Computed values

Formula; Case; Method; Remark; Result
amorphous SiO2 with 4.1 OH/nm²; "reaction O-H* + Ru(C6H6)(chd) → O-Ru(C6H6)(chd·H)* (Ru(C6H6)(chd) = (benzene)(1,3-cyclohexadiene)ruthenium) at a full inhibitor layer of bis(dimethylamino)dimethylsilane (bound by SiMe2(NMe2)2 + H* → SiC4H12N* + C2H7N; 2.1 per nm²), less one molecule per cell,, in-plane cell area 1.45 nm², pressure of the gas 10 Pa"; transition-state theory on optB88-vdW//r2SCAN+rVV10; "not checked against measurements; from a constrained structure, not a true saddle; one patch of a glass that a learned potential made; the reference layer relaxed to a lower form; the slab has a lower form; with estimated vibrations"; "Arrhenius activation energy of the reaction from the adsorbed state at 250 °C 1.87 eV; log k (base 10, k in s⁻¹) for the surface reaction from the adsorbed state at 250 °C -5.5; decadic logarithm of the reverse reaction rate constant, k in s⁻¹, at 250 °C 0.6; log10(forward TOF / s⁻¹) at 250 °C, without the back reaction -9.9"
amorphous Si3N4, surface groups: 4.3 NH2/nm² + 4.3 NH/nm²; "reaction N-H* + Ru(EtCp)2 → N-Ru(EtCp)* + EtCpH (Ru(EtCp)2 = bis(ethylcyclopentadienyl)ruthenium) at a full inhibitor layer of dichlorodimethylsilane (bound by SiMe2Cl2 + H* → SiC2H6Cl* + HCl; 2.6 per nm²), less one molecule per cell,, in-plane cell area 1.16 nm², pressure of the gas 10 Pa"; transition-state theory on optB88-vdW//r2SCAN+rVV10; "not checked against measurements; its edge-sharing tetrahedra may be unusually reactive; one patch of a glass that a learned potential made; the slab has a lower form; with estimated vibrations"; "Arrhenius activation energy of the reaction from the adsorbed state at 250 °C 2.53 eV; log k (base 10, k in s⁻¹) for the surface reaction from the adsorbed state at 250 °C -11.5; decadic logarithm of the reverse reaction rate constant, k in s⁻¹, at 250 °C 4.1; activation energy from the local Arrhenius slope for gaseous product desorption at 250 °C 1.10 eV; decadic logarithm of the rate constant for release of the gaseous product from the surface in s⁻¹ at 250 °C 7.8; log10 of the reaction probability per impingement at T = 250 °C -19.8"
bare Ru(0001) slab; "reaction C5H14NSi* + H2 → SiMe3(NMe2) + H* at a full inhibitor layer of (dimethylamino)trimethylsilane (bound by SiMe3(NMe2) → SiC5H14N* + ½ H2; 1.9 per nm²), in-plane cell area 1.57 nm², pressure of the gas 10 Pa"; transition-state theory on rev-vdW-DF2//r2SCAN+rVV10; "r2SCAN+rVV10 missed its lab check on layers' densities and losses; a barrierless path may exist; includes a rearrangement of the surface; the adsorbed molecule has a nearly broken bond"; "Arrhenius activation energy of the reaction from the adsorbed state at 250 °C 0.12 eV; log k (base 10, k in s⁻¹) for the surface reaction from the adsorbed state at 250 °C 11.9"
O-terminated TiN(111) with 1 ML O on the sites of the next N layer and H on 1/3 of the O atoms; reaction O-H* + Ru(tmm)(CO)3 → O-Ru(CO)3(tmm·H)* (Ru(tmm)(CO)3 = tricarbonyl(trimethylenemethane)ruthenium), in-plane cell area 0.93 nm², pressure of the gas 10 Pa; transition-state theory on rev-vdW-DF2//r2SCAN+rVV10; "this method missed its lab check on sticking probabilities; a structure isn't fully relaxed; the saddle may be that of another motion"; "Arrhenius activation energy of the reaction from the adsorbed state at 250 °C 1.49 eV; log k (base 10, k in s⁻¹) for the surface reaction from the adsorbed state at 250 °C -1.4; decadic logarithm of the reverse reaction rate constant, k in s⁻¹, at 250 °C 0.3; log10(forward TOF / s⁻¹) at 250 °C, without the back reaction -9.7"
bare W(110); "reaction HfCp(NMe2)3 → C11H22HfN3* + H* (by C-H scission; HfCp(NMe2)3 = (cyclopentadienyl)tris(dimethylamido)hafnium) at a full inhibitor layer of iodoethane (bound by EtI → C2H4* + I* + ½ H2; 2.7 per nm²), 1.48 nm² cell, gas at 10 Pa"; transition-state theory on optB88-vdW//r2SCAN+rVV10; "not checked against measurements; an unconfirmed saddle; the inhibitors move aside, over an unknown barrier; with estimated vibrations"; "Arrhenius activation energy of the reaction from the adsorbed state at 250 °C 0.64 eV; log k (base 10, k in s⁻¹) for the surface reaction from the adsorbed state at 250 °C 2.0; log10 of the reaction probability per impingement at T = 250 °C -9.3"
amorphous Al2O3 with 7.2 OH/nm²; "reaction Mo(CO)6 → Mo(CO)5* + CO at a full inhibitor layer of trichloro(propyl)silane (bound by Si(nPr)Cl3 + H* → SiC3H7Cl2* + HCl; 2.7 per nm²), in-plane cell area 1.11 nm², pressure of the gas 10 Pa"; transition-state theory on optB88-vdW//r2SCAN+rVV10; "not checked against measurements; a higher saddle may lie on the way; one patch of a glass that a learned potential made; the slab has a lower form; with estimated vibrations"; "Arrhenius activation energy of the reaction from the adsorbed state at 250 °C 3.48 eV; log k (base 10, k in s⁻¹) for the surface reaction from the adsorbed state at 250 °C -21.3; decadic logarithm of the reverse reaction rate constant, k in s⁻¹, at 250 °C 9.5; log10 of the reaction probability per impingement at T = 250 °C -29.6"
amorphous HfO2 with 6.7 OH/nm²; reaction O-H* + WCl5 → O-WCl4* + HCl, in-plane cell area 1.19 nm², pressure of the gas 10 Pa; transition-state theory on HSE06-D3(BJ)//r2SCAN+rVV10; "r2SCAN+rVV10 missed its lab check on sticking probabilities; a higher saddle may lie on the way; includes a rearrangement of the surface; one patch of a glass that a learned potential made; other bonds change too; the saddle may be that of another motion; with estimated vibrations"; "Arrhenius activation energy of the reaction from the adsorbed state at 250 °C 0.74 eV; log k (base 10, k in s⁻¹) for the surface reaction from the adsorbed state at 250 °C 4.8"
bare Cu(111) slab; "reaction [C6H5S]* + HfCp(NMe2)3 → NMe2* + [C6H5S]Hf(C5H5)(NMe2)2 (HfCp(NMe2)3 = (cyclopentadienyl)tris(dimethylamido)hafnium) at a full inhibitor layer of benzenethiol (bound by PhSH → C6H5S* + ½ H2; 5.4 per nm²), in-plane cell area 1.48 nm², pressure of the gas 10 Pa"; transition-state theory on r2SCAN+rVV10; "not checked against measurements; a surface atom is drawn up, over an unknown barrier; an inhibitor lifts off the surface, over an unknown barrier; from a constrained structure, not a true saddle; with estimated vibrations"; "Arrhenius activation energy of the reaction from the adsorbed state at 250 °C 2.13 eV; log10 of the prefactor of the reaction from the adsorbed state in s⁻¹ at 250 °C 12.7; log k (base 10, k in s⁻¹) for the surface reaction from the adsorbed state at 250 °C -7.8; decadic logarithm of the reverse reaction rate constant, k in s⁻¹, at 250 °C 8.7; log10(forward TOF / s⁻¹) at 250 °C, without the back reaction -17.6"